{"compound": "Cu2GeSTe2", "space_group": "Cm", "method": "r2SCAN", "lattice constant a [Å]": 6.969, "lattice constant b [Å]": 12.25, "lattice constant c [Å]": 4.169, "density [g/cm³]": 5.670, "mean distance to the nearest neighbour [Å]": 2.386, "mean distance from S to its 4 nearest neighbours [Å]": 2.347}